MgO (Fm-3m), S on O's site, net spin 0 μB at charge +2 and 1 μB at charge +1 | DD-r2SCAN (remark: a lower electronic state was found; one vibration describes it poorly; such values missed their lab check) | S$_{HR}$ in charge state +2, from the geometry of charge state +1: 27 | effective mode energy in charge state +2, one-dimensional +2/+1 configuration coordinate: 76 meV | S$_{HR}$ in charge state +1, from the geometry of charge state +2: 98 | effective mode energy in charge state +1, one-dimensional +2/+1 configuration coordinate: 35 meV | PL FWHM (0 K, electron capture, initial charge +2): 0.90 eV